According to PBEsol, a P substitutional on As (P$_{\mathrm{As}}$) (site 3 of 3) in Ba$_{2}$Au$_{3}$CuAs$_{4}$ (#21) (1 in 12) has a density of electronic states g(E) within roughly 0.4 eV on either side of the Fermi level of 0.354 states/eV per atom.

According to PBEsol, a (110) film of TiTaMoIr (about 9 Å thick) has a density of electronic states g(E) within roughly 0.2 eV on either side of the Fermi level of 0.716 states/eV per atom.